First-principles data

At the MS0 level, a neutral carbon interstitial in cubic YCu₃O₄ (Pm3̄n, #223) (32-atom cell, from the pure elements) (remark: doubtful: it includes the strain energy of another functional's geometry) shows a defect formation energy of 4.25 eV.
At the r²SCAN level, a neutral tellurium-site vacancy (site 1 of 6) in trigonal CdHgZnTe₃ (P3m1, #156) (36-atom cell, from the pure elements) shows a defect formation energy of 1.85 eV.
At the vdW-DF2 level, neutral antisite iridium on the copper sublattice (next to 11 Cu and 1 Ir) in tetragonal IrCu₈ (I4/mmm, #139) (27-atom cell, Ir-rich) (remark: doubtful: it includes the strain energy of another functional's geometry) shows a defect formation energy of 1.17 eV.
At the GGA-PBEsol level, a neutral germanium-site vacancy in tetragonal HfGeO₄ (P4/nbm, #125) (48-atom cell, from the pure elements) shows a defect formation energy of 11.31 eV.
According to r²SCAN, neutral antisite indium on the gallium sublattice (site 2 of 5) in monoclinic In₃Ga₅Se₆S₂ (Pm, #6) (32-atom cell, from the pure elements) (remark: doubtful: it includes the strain energy of another functional's geometry) has a defect formation energy of 0.13 eV.
At the r2SCAN+rVV10 level, a neutral nickel-site vacancy in orthorhombic HMnNiO₃ (Cmc2₁, #36) (24-atom cell, from the pure elements) shows a defect formation energy of 2.57 eV.
According to HSE, a neutral native magnesium interstitial in tetragonal Mg₃Zr (P4/mmm, #123) (32-atom cell, Zr-rich) (remark: doubtful: it includes the strain energy of another functional's geometry) has a defect formation energy of 2.40 eV.
At the r2SCAN+SOC level, a neutral niobium-site vacancy in tetragonal Sr₃HfNb₂O₉ (P4/mmm, #123) (30-atom cell, from the pure elements) (remark: doubtful: it includes the strain energy of another functional's geometry) shows a defect formation energy of 5.96 eV.
According to GGA-PBEsol, neutral antisite silicon on the germanium sublattice (14-fold site) in monoclinic Ta₂WGe₃Si₃ (C2, #5) (27-atom cell, from the pure elements) has a defect formation energy of -0.51 eV.
At the r²SCAN level, a neutral As vacancy in In4N2PAs (P-42m) (32-atom cell, from the pure elements) shows a defect formation energy of 0.93 eV.
According to r2SCAN+rVV10, a neutral aluminum-site vacancy in trigonal Sr₃ZrAl₂O₉ (P3̄m1, #164) (45-atom cell, from the pure elements) has a defect formation energy of 14.85 eV.
According to r²SCAN, a neutral germanium-site vacancy (5-fold site) in tetragonal Ca₂Cu₄AlGe₃ (P4̄m2, #115) (30-atom cell, from the pure elements) has a defect formation energy of 2.22 eV.
According to GGA-PBEsol, a neutral gallium-site vacancy in cubic Rh₇Ga (Fm3̄m, #225) (32-atom cell, Ga-rich) has a defect formation energy of 3.37 eV.
According to GGA-PBEsol, neutral antisite platinum on the titanium sublattice (15-fold site) in hexagonal Ti₅Pt₃ (P6₃/mcm, #193) (32-atom cell, Ti-rich) has a defect formation energy of 2.05 eV.
According to r²SCAN, a neutral Rh-on-Ti antisite in Ti6Rh7Al16 (Fm-3m) (29-atom cell, from the pure elements) has a defect formation energy of -0.21 eV.
According to r²SCAN, neutral antisite vanadium on the chromium sublattice in rhombohedral Ti₂V₂CrC₅ (R3m, #160) (40-atom cell, from the pure elements) (remark: doubtful) has a defect formation energy of -1.33 eV.
At the vdW-DF3-opt2 level, a neutral nitrogen-site vacancy in cubic Mo₃Ni₂N (P4₁32, #213) (24-atom cell, from the pure elements) (remark: doubtful: it includes the strain energy of another functional's geometry) shows a defect formation energy of 2.47 eV.
According to r2SCAN+rVV10, a neutral Mg vacancy in Mg2VO3 (Immm) (48-atom cell, from the pure elements) has a defect formation energy of 2.37 eV.
At the MACE-MPA-0 (machine-learned potential) level, neutral antisite zinc on the cadmium sublattice (6-fold site) in orthorhombic Cd₃ZnSn₂O₈ (Imm2, #44) (28-atom cell, from the pure elements) shows a defect formation energy of -0.74 eV.
At the r²SCAN level, a neutral Te vacancy (site 9 of 10) in HfVPd3Te10 (P1) (30-atom cell, from the pure elements) (remark: doubtful: it includes the strain energy of another functional's geometry) shows a defect formation energy of 1.23 eV.
At the vdW-DF-C09 level, neutral antisite gallium on the palladium sublattice in tetragonal MgPd₂Ga (P4/mmm, #123) (32-atom cell, from the pure elements) (remark: doubtful: it includes the strain energy of another functional's geometry) shows a defect formation energy of 1.21 eV.
According to HSE, neutral antisite rhodium on the gallium sublattice in tetragonal RhPdGa (I4mm, #107) (27-atom cell, from the pure elements) (remark: doubtful: it includes the strain energy of another functional's geometry) has a defect formation energy of 2.57 eV.
At the GGA-PBEsol level, a neutral Si-on-Fe antisite (site 1 of 2) in LaFe2Si (R3m) (32-atom cell, from the pure elements) shows a defect formation energy of -1.15 eV.
At the HSE level, neutral antisite gallium on the bismuth sublattice in orthorhombic Ga₂BiSbO₈ (Cmmm, #65) (48-atom cell, from the pure elements) (remark: doubtful: it includes the strain energy of another functional's geometry) shows a defect formation energy of 0.50 eV.